Calculations on Ru2NiCu (R-3m, No. 166) with revTPSS yield a density of states within about 0.2 eV of the Fermi energy of 1.256 states/eV per atom and an average vF of 3.189 10⁵ m/s.